DFT results

V_N–H pair near the Si₃N₄/GaN heterointerface on the polar faces, a-Si₃N₄/GaN(0001̄) N-face, interface 2, 1.4 Å into the a-Si₃N₄
functional: r2SCAN
remark: one site in one model; not checked against measurements
E_b,H (positive if bound) w.r.t. interstitial H 1.8 Å into amorphous Si₃N₄ at E_F = E_C(GaN): 0.06 eV